formula; functional; remark; permeation TS energy (gas-phase reference) [eV]
single HF molecule on freestanding graphene with a pore formed by removing one six-carbon ring and substituting O for the 6 edge atoms; RPBE-D3(0) on r2SCAN+rVV10 geometries; "r2SCAN+rVV10 missed its lab check on the few such cases measured; partly strain, at r2SCAN+rVV10's lattice constant; only a gas that has settled in a well meets a barrier"; -0.018